DFT results

the P21/c monoclinic phase of HfO2 with Ca dopants at 6.25% of cation sites and charge-neutralizing O vacancies at 3.12% of sites (polar-phase (001) in-plane lattice, ε∥ = -2%, this phase in its lowest-energy epitaxial orientation, single quasirandom Hf30Ca2O62 supercell) was studied in HSE06 on r²SCAN+rVV10 geometries (remark: not checked against measurements), where its E_HOMO − E_HOMO(polar Pca2_1 film), anion-aligned equals -0.01 eV and its conduction-band offset relative to the polar Pca21 film (anion-aligned) equals -0.08 eV. Within rev-vdW-DF2 with HSE06 band edges, Br_N in ordered Sc0.125Al0.875N (Cm, no. 8) (alloy with ordered site occupancy, 2a crystallographic site with 4 adjacent aluminum atoms, 1.94 Å away on average, μi set to the energy per atom of each pure element) (remark: not converged with the cell's size; not checked against measurements) is found to have a formation energy (EF = Eg/2) of 3.76 eV and a most stable charge state with the Fermi level at midgap of 2 e. the reaction AlH3(N(CH3)3)* → AlH2(N(CH3)3)* + H* on Al-terminated Al3Ta(110) precovered with 8.6 CH3O per nm² (A = 1.4 nm²) was studied in harmonic transition-state theory on RPBE//rev-vdW-DF2 (remark: an adsorbed state may be short-lived; it may split as it lands; the layer has a lower arrangement that the search missed; the surface itself rearranges; the layer rearranges into a higher form than its reference, and a lower one may exist; only an estimate, as no saddle converged; may be too fast, as any rise to the separated fragments isn't counted; the reactant is unbound in this method, so this means little), where its log10 of the rate constant of the forward reaction in s⁻¹ at 200 °C equals -5.1, its log10 of the rate constant of the forward reaction in s⁻¹ at 300 °C equals -2.5 and its log10 of the rate constant of the forward reaction in s⁻¹ at 400 °C equals -0.7. Within r²SCAN+rVV10, a C atom (in a molecule with no bond to the surface; bonded to 3 C and Hf; one of 2 alike) of intact adsorbed Hf(MeCp)2Me(OMe) on amorphous SiO2 with a surface Si-CH3 density of 4.1 nm⁻² (coverage 0.69 × 10¹⁴ cm⁻²) (remark: one small patch, and a learned potential made the glass) is found to have a z coordinate relative to the highest non-hydrogen atom of the slab without adsorbate of 1.8 Å. Co_Mg in periclase (MgO) (charge -1, spin 1, about Oh symmetry, nucleus: O with 5 Mg at 2.01 to 2.08 Å and 1 Co at 2.21 Å, 2.21 Å from the atom with the most spin, mean of 6 alike) was studied in DD-PBE0 on HSE06 geometries, where its ¹⁷O hyperfine coupling (Axx + Ayy + Azz)/3 equals -14.7 MHz, its ¹⁷O dipolar hyperfine coupling T (A∥ = a_iso + 2T) equals -2.47 MHz, its CQ(¹⁷O) equals -0.44 MHz and its ∫(ρ↑ − ρ↓) dV over the atom's Voronoi cell equals 0.015 electrons. Within r²SCAN+rVV10, one NO molecule in amorphous SiBCN with 8% H (modelled as Si28B24N54C8H10) (at one cell's lowest site, centred 3.01 Å from the nearest atom of the undisturbed glass, closest contact N to H 2.44 Å) (remark: not checked against measurements; the glass is a bond-switching model; the search can miss sites where the gas takes an electron or reacts; for the intact gas, which may also react with the glass) is found to have an E_sol (vs. free gas, < 0 if bound) of -0.50 eV and a zero-point vibrational energy (ZPVE) correction to the solution energy of 0.03 eV. Within r2SCAN, an O atom (bonded to 1 In and 3 Ga; 2.71 Å from the defect) at an O vacancy holding two H (charge 0; as two H on metals; the missing O was bonded to 2 Ga; nearest metals Ga at 1.7 Å, Ga at 1.9 Å, Ga at 2.6 Å, In at 3.4 Å and In at 3.5 Å) in indium gallium oxide (amorphous, 1 In per 2 Ga) (remark: not checked against measurements; a learned potential made the glass; includes a lasting rearrangement of the glass; with the core hole its sign may differ) is found to have an initial-state oxygen 1s core-electron binding energy minus its mean value in the film without defects of 0.71 eV and an O 1s binding energy shift in the initial-state approximation, relative to the same atom without the defect of 0.00 eV. Within optB88-vdW//rev-vdW-DF2, CH3OH* to CH3* + OH* conversion on an acac-precovered Ru(0001) surface (2.5 acac per nm²) (1.59 nm² cell, acac: acetylacetonate) (remark: not checked against measurements) is found to have a reaction energy E_rxn, non-interacting separate adsorbates of -0.89 eV.